With r2SCAN, we obtain for the (102) face of MgTi8O6 [P2/m, No. 10] a work function of 3.71 eV.